First-principles data

The (010) surface of NiTi (P21/m) (7.9 Å film) was studied in GGA-PBEsol, where its specific surface energy equals 2.39 J m-2.
The (010) facet of orthorhombic In2AlAs2Sb (Imm2, orthorhombic) (4.3 Å film) was studied in SevenNet-0 (machine-learned potential), where its specific surface energy equals 0.35 J m-2.
The (11-20) facet of hexagonal HfWN2 (P-6m2, hexagonal) (5.8 Å film) was studied in revPBE (remark: doubtful: it includes the strain energy of another functional's geometry), where its specific surface energy equals 2.33 J m-2.
Within PET-OMat-S (machine-learned potential), the (101) facet of tetragonal KNi2S2 (I4/mmm, tetragonal) (11.0 Å film) is found to have a specific surface energy of 0.23 J m-2.
The (110) surface of LiBi (P4/mmm) (7.1 Å film) was studied in r2SCAN+D3(BJ) (remark: doubtful: it includes the strain energy of another functional's geometry), where its specific surface energy equals 0.59 J m-2.
The (110) surface of In2Si2O7 (C2/m) (5.1 Å film) was studied in MACE-MPA-0 (machine-learned potential), where its specific surface energy equals 0.86 J m-2.
The (001) facet of C49 zirconium disilicide (9.1 Å film) was studied in r²SCAN (remark: doubtful: it includes the strain energy of another functional's geometry), where its specific surface energy equals 1.57 J m-2.
Within SCAN, the (11-20) facet of wurtzite beryllium monoxide (10.8 Å film) (remark: doubtful: it includes the strain energy of another functional's geometry) is found to have a specific surface energy of 1.63 J m-2.
The (010) facet of monoclinic ScTaO4 (scandium orthotantalate) (C2/c, monoclinic) (5.4 Å film) was studied in SevenNet-0 (machine-learned potential), where its specific surface energy equals 0.91 J m-2.
The (110) surface of orthorhombic tridymite (SiO2) (C2221) (13.2 Å film) was studied in PBE+D3, where its specific surface energy equals 1.88 J m-2. When SiO2 (amorphous) is measured, the mean surface energy is 0.259 J/m² (296 K, surface enthalpy, dried precipitated silica gel, heat of solution calorimetry).
The (100) facet of monoclinic CoNiSi2 (P21, monoclinic) (13.4 Å film) was studied in GGA-PBE, where its specific surface energy equals 1.79 J m-2.
Within SevenNet-0 (machine-learned potential), the (010) facet of orthorhombic PtPdSi2 (Pmc21, orthorhombic) (6.1 Å film) is found to have a specific surface energy of 1.34 J m-2.
Within r²SCAN, the (001) surface of PtSn4 (Ccce) (12.8 Å film) is found to have a specific surface energy of 0.65 J m-2.
The (11-20) facet of rhombohedral InAlPAs (R3m, rhombohedral) (4.1 Å film) was studied in GGA-PBEsol (remark: doubtful: it includes the strain energy of another functional's geometry), where its specific surface energy equals 0.55 J m-2.
Within GGA-PBEsol, the (100) facet of α-zirconium monosilicide (Pnma, orthorhombic) (6.9 Å film) is found to have a specific surface energy of 2.56 J m-2.
Within SevenNet-l3i5 (machine-learned potential), the (001) facet of monoclinic ZrTiO4 (zirconium titanate) (P2/c, monoclinic) (5.1 Å film) is found to have a specific surface energy of 0.89 J m-2.
Within GGA-PBE, the (11-20) facet of trigonal MgZnSSe (P3m1, trigonal) (8.1 Å film) is found to have a specific surface energy of 0.31 J m-2.
Within GGA-PBE, the (110) facet of B2 HfCo (13.2 Å film) (remark: not the ground state; doubtful: it includes the strain energy of another functional's geometry) is found to have a specific surface energy of 1.78 J m-2.
Within DFT-LDA, the (001) surface of IrO2 (P42/mnm) (6.4 Å film) is found to have a specific surface energy of 3.18 J m-2.
The (0001) facet of rhombohedral W4Cr (R-3m, rhombohedral) (13.5 Å film) was studied in r2SCAN+rVV10 (remark: doubtful: it includes the strain energy of another functional's geometry), where its specific surface energy equals 4.36 J m-2.
The (100) facet of orthorhombic InGa2N3 (Cmc21, orthorhombic) (9.9 Å film) was studied in PET-MAD-S 1.6 (machine-learned potential), where its specific surface energy equals 1.77 J m-2.
The (110) surface of cubic BAs (F-43m) (10.2 Å film) was studied in GGA-PBE, where its specific surface energy equals 1.46 J m-2.
Within SevenNet-l3i5 (machine-learned potential), the (010) facet of orthorhombic ZrTaMo (Cmmm, orthorhombic) (20.8 Å film) is found to have a specific surface energy of 1.33 J m-2.
The (010) facet of monoclinic Ga5AlP6 (Cm, monoclinic) (17.3 Å film) was studied in PET-MAD-S 1.6+D3(BJ) (machine-learned potential), where its specific surface energy equals 1.03 J m-2.
Within GGA-PBE, the (101) facet of tetragonal CuO (copper monoxide) (P42/mmc, tetragonal) (7.7 Å film) is found to have a specific surface energy of 0.61 J m-2.
Within GGA-PBEsol, the (010) facet of orthorhombic CoCuSi2 (Pmc21, orthorhombic) (16.9 Å film) is found to have a specific surface energy of 1.92 J m-2.
The (110) facet of cubic LiIrGa2 (Fm-3m, cubic) (10.6 Å film) was studied in DFT-LDA (remark: doubtful: it includes the strain energy of another functional's geometry), where its specific surface energy equals 1.24 J m-2.
Within PET-OMat-S (machine-learned potential), the (010) surface of PdBiSb (P-1) (10.9 Å film) is found to have a specific surface energy of 0.28 J m-2.
The (11-20) surface of L11 NiCu (R-3m) (3.8 Å film) was studied in PET-OMat-S (machine-learned potential), where its specific surface energy equals 2.14 J m-2.
The (100) facet of orthorhombic AlB2N3 (Imm2, orthorhombic) (4.1 Å film) was studied in PET-OMAD-S+D3(BJ) (machine-learned potential), where its specific surface energy equals 2.56 J m-2.
Within DFT-LDA, the (010) facet of monoclinic Nb2Se3 (P21/m, monoclinic) (6.9 Å film) (remark: doubtful: it includes the strain energy of another functional's geometry) is found to have a specific surface energy of 1.10 J m-2.
Within GGA-PBEsol, the (11-20) facet of trigonal Ga2PAs (P3m1, trigonal) (5.9 Å film) (remark: doubtful: it includes the strain energy of another functional's geometry) is found to have a specific surface energy of 0.72 J m-2.